Computed values

With harmonic transition-state theory on optB88-vdW//rev-vdW-DF2, we obtain for N2H4* → NH2NH* + H* on EtCp-precovered Ru(0001) (1.3 EtCp/nm²) (slab cell with a surface area of 1.59 nm²) (remark: the same calculation in rev-vdW-DF2 missed its lab check on clean surfaces' barriers) a log10 of the forward rate constant in s⁻¹ (200 °C) of 6.0, a log10 of the forward rate constant in s⁻¹ (300 °C) of 7.3, a log10 of the forward rate constant in s⁻¹ (400 °C) of 8.2 and a log10 of the backward rate constant in s⁻¹ (300 °C, per site at unit coverages) of 0.8.
Calculations on the reaction Al(CH3)(Cp)* → Al(Cp)* + CH3* on Al/Sc-terminated Al3Sc(111) with harmonic transition-state theory on RPBE//rev-vdW-DF2 yield a log10 of the forward rate constant in s⁻¹ (200 °C) of 6.0, a log10 of the forward rate constant in s⁻¹ (300 °C) of 7.2, a log10 of the forward rate constant in s⁻¹ (400 °C) of 8.0 and a log10 of the backward rate constant in s⁻¹ (300 °C, per site at unit coverages) of 4.2.
Calculations on the Mo(OH)F4* + H* → MoF4* + H2O* step on the (110) surface of Mo with harmonic transition-state theory on RPBE//rev-vdW-DF2 (remark: a lower path, on which other bonds change too, may exist) yield a log10 of the forward rate constant in s⁻¹ (200 °C, per site at unit coverages) of -4.8, a log10 of the forward rate constant in s⁻¹ (300 °C, per site at unit coverages) of -1.6 and a log10 of the forward rate constant in s⁻¹ (400 °C, per site at unit coverages) of 0.7.
Calculations on the carbon-depositing step CHC* → CH* + C* on silicon-terminated CoSi2(111) with harmonic transition-state theory on rev-vdW-DF2 (remark: this method missed its lab check on barriers) yield a log10 of the forward rate constant in s⁻¹ (200 °C) of -6.4, a log10 of the forward rate constant in s⁻¹ (300 °C) of -3.1 and a log10 of the forward rate constant in s⁻¹ (400 °C) of -0.7.
With harmonic transition-state theory on r2SCAN+rVV10//rev-vdW-DF2, we obtain for the reaction Al(N(CH3)2)2* + TaI5* → Al(N(CH3)2)2I* + TaI4* on Al-terminated Al3Ta(110) (remark: the same calculation in rev-vdW-DF2 missed its lab check on barriers) a log10 of the forward rate constant in s⁻¹ (200 °C, per site at unit coverages) of 10.3, a log10 of the forward rate constant in s⁻¹ (300 °C, per site at unit coverages) of 10.6, a log10 of the forward rate constant in s⁻¹ (400 °C, per site at unit coverages) of 10.8 and a log10 of the backward rate constant in s⁻¹ (300 °C, per site at unit coverages) of -4.2.
With harmonic transition-state theory on RPBE//rev-vdW-DF2, we obtain for the transformation of surface-bound Mo(NH2)I into surface-bound Mo(HI)(NH) on the Mo/N-terminated (001) facet of β-phase Mo2N (remark: the program warned about an electronic state; a lower path, on which other bonds change too, may exist; the barrier may be too low, as DFT didn't follow the whole path) a log10 of the forward rate constant in s⁻¹ (200 °C) of -19.3, a log10 of the forward rate constant in s⁻¹ (300 °C) of -13.6 and a log10 of the forward rate constant in s⁻¹ (400 °C) of -9.6.
With harmonic transition-state theory on rev-vdW-DF2, we obtain for SiCl2N(CH3)2(ads) → N(CH3)2(ads) + SiCl2(ads) on IrSi(011) with Si termination, axes b < a < c (remark: this method missed its lab check on barriers) a log10 of the forward rate constant in s⁻¹ (200 °C) of 8.4, a log10 of the forward rate constant in s⁻¹ (300 °C) of 9.3, a log10 of the forward rate constant in s⁻¹ (400 °C) of 9.9 and a log10 of the backward rate constant in s⁻¹ (300 °C, per site at unit coverages) of 8.8.
With harmonic transition-state theory on RPBE//rev-vdW-DF2, we obtain for the surface reaction Ir(CH2CHCH2)(CH2CHCH)_ads → Ir(CH2CHCH2)_ads + CH2CHCH_ads at the Al/Ir-terminated (110) surface of IrAl a log10 of the forward rate constant in s⁻¹ (200 °C) of 1.7, a log10 of the forward rate constant in s⁻¹ (300 °C) of 3.8, a log10 of the forward rate constant in s⁻¹ (400 °C) of 5.3 and a log10 of the backward rate constant in s⁻¹ (300 °C, per site at unit coverages) of 9.0.